First-principles data

adsorbate-free Mo(110), surface Mo atom (bonded to 10 Mo, and to C of the adsorbate; level with the adsorbate-free surface's top heavy atom; one of 3 alike) beside intact adsorbed CH3, coverage 0.89 per nm² by r2SCAN+rVV10 -> shortest bond length Mo-Mo 2.66 Å, longest bond length Mo-Mo 3.16 Å, bond length Mo-C (to the adsorbate) 2.43 Å